First-principles data

- La₃RuIn in Fmmm: r2SCAN formation energy -0.45 eV/atom
- FePt₂Co₆ in C2/m: r2SCAN formation energy -0.05 eV/atom
- CdPbAsSb in I212121: PET-OMat-S (machine-learned potential) formation energy 0.06 eV/atom
- PbGe2S3 in P21/m: PBEsol formation energy -0.28 eV/atom
- Ta₄Ni in I4/m: HSE06 formation energy 0.03 eV/atom
- Mg2Si2SbPAs2 in P1: r²SCAN-L (remark: doubtful: it includes the strain energy of another functional's geometry) formation energy -0.31 eV/atom
- Sr₅Bi₂OS in P4/mmm: r2SCAN formation energy -1.82 eV/atom
- TiCuPt₃Al in Amm2: LDA (remark: doubtful: it includes the strain energy of another functional's geometry) formation energy -0.68 eV/atom
- VZrCN in P4mm: r2SCAN formation energy -1.09 eV/atom
- ScNi₅In₂ in I4/mmm: r2SCAN formation energy -0.17 eV/atom
- Si₈H₁₉AlCl₂N₂ in P2₁: rVV10 formation energy -0.24 eV/atom
- IrCuO₄ in Cmmm: r²SCAN+rVV10 formation energy -0.78 eV/atom
- LaCuSbS in R3̄m: MACE-MPA-0 (machine-learned potential) formation energy -1.01 eV/atom
- MnCu₄ZnGaSn in P4/mmm: WC (remark: doubtful: it includes the strain energy of another functional's geometry) formation energy 0.01 eV/atom
- GeH3BCl5NSi in P21/m: HSE06+D3(BJ) (remark: doubtful: it includes the strain energy of another functional's geometry) formation energy -0.81 eV/atom
- Nb2ZrS4Te2 in P-3m1: MACE-MPA-0 (machine-learned potential) (remark: doubtful: it includes the strain energy of another functional's geometry) formation energy -0.97 eV/atom